| Formula | Symmetry | Method | Result |
|---|---|---|---|
| orthorhombic YSn2 | Cmcm, no. 63 | DFT-r2SCAN | theoretical density 6.85 g/cm3; decomposition energy (negative if stable) -21 meV atom⁻¹; cohesive energy per atom 4.16 eV/atom; N(EF) 0.39 per eV per atom |
| rhombohedral Na2Sr2Ag15 | R-3m, no. 166 | DFT-PBEsol | theoretical density 8.10 g/cm3; decomposition energy (negative if stable) 6 meV atom⁻¹; N(EF) 0.28 per eV per atom |